HSE12s run on Fe2 Pb3 Rh8 Sn1 Zn2 [I4/mmm], ε_[001] = -0.8%, uniaxial (remark: doubtful: the cells may be in different spin or electronic states, so their differences needn't come from the stated change) finished: net magnetic moment μ = 0.50 Bohr magnetons per atom
DFT (r2SCAN) run on Ga1 Ge1 K1 O4 [I4̄], I4̄-ordered, unlike-pair fraction 33% finished: volume = 16.4 Å^3/atom
N12-SX run on Co1 Ti7 [Pm3̄] finished: calculated band gap Eg = 0.00 eV
DFT (r2SCAN) run on Re1 Ru2 Sb1 [I4/mmm] finished: volume = 15.5 Å^3/atom